Simulation summary

According to DFT (r2SCAN), BaCdZnF6 (Cmc21) has a V/N of 14.3 Å^3/atom.

At the r²SCAN+rVV10 level, cubic YbGeTe<sub>2</sub> (Fd-3m) shows a V/N of 28.9 Å^3/atom.

At the DFT-PBEsol level, cubic Co<sub>2</sub>BeSi (Fm-3m) shows a V/N of 9.3 Å^3/atom.

According to DFT (r2SCAN), rhombohedral magnesium gallate (R3m) has a V/N of 10.3 Å^3/atom.